Computed values

## monoclinic In₃Bi₂SbS₆ (Cm)
r2SCAN+rVV10 results
remark: doubtful: the cell and its end members may not have kept one structure
enthalpy of mixing ΔH_mix from the R3m end members InBiS₂ and InSbS₂: -7.061 meV/atom

## La2RuAlO6 (R-3)
DFT (PBEsol) results
bulk modulus: 200 GPa